1. hydroxylated β-Ga2O3(010) (5.8 terminal OH/nm², 5.8 bridging OH/nm²), O atom (in C2H6GaO; bonded to C and Ga, and to Ga of the surface; accepting an H bond from O) of the adsorbed product of the step O-GaMe2* + N2O → O-GaMe(OMe)* + N2 (earlier: GaMe3 binds at O-H and loses Me as CH4), 0.73 nm⁻² coverage: r2SCAN ΔSCF on r2SCAN+rVV10 geometries (remark: not checked against measurements; the product may have lower forms) O 1s binding energy shift relative to O bonded to N in gas-phase N2O -4.71 eV, initial-state contribution to the oxygen 1s chemical shift from oxygen bonded to nitrogen in N2O vapour -2.09 eV, final-state term of ΔBE(O 1s) vs. gas-phase N2O (reference O bonded to N) -2.62 eV